DFT results

Task: estimate the r2SCAN result for an O atom (bonded to 3 In and 1 Zn; 3.18 Å from the defect) at an O vacancy (charge +2; the missing O was bonded to 1 In and 3 Zn; nearest metals Zn at 2.0 Å, In at 2.3 Å, Zn at 2.4 Å, Zn at 2.5 Å and In at 3.6 Å) in amorphous In-Ga-Zn oxide (In:Ga:Zn = 5:1:6) (remark: such values missed their lab check; a learned potential made the glass).
Answer: quadrupole coupling C_Q of ¹⁷O 2.67 MHz and field-gradient asymmetry η 0.30